Computed values

| formula | case | theory | remark | base-10 logarithm of the equilibrium fractional coverage of the intact adsorbate at 250 °C, without reactions |
|---|---|---|---|---|
| amorphous SiO2 with 4.1 OH per nm² | H2 adsorbed on a full inhibitor layer of ethanol (bound by EtOH + OH* → C2H5O* + H2O; 3.4 per nm²), 1.45 nm² cell, gas at 10 Pa | transition-state theory on ωB97M-V//r2SCAN+rVV10 | r2SCAN+rVV10 missed its lab check on layers' densities and losses; one patch of a glass that a learned potential made; the slab has a lower form | -6.8 |